{"formula": "double perovskite Sm2NiMnO6", "xc": "r2SCAN+U", "constant-volume specific heat (Cv, 298 K) [J/(g K)]": 0.381}